Computed values

* HfTa2 in I4/mmm, tetragonal: DFT-r2SCAN bulk elastic modulus 152 GPa
* Sr4BiV6MoO22 in P1: DFT-r2SCAN bulk elastic modulus 77 GPa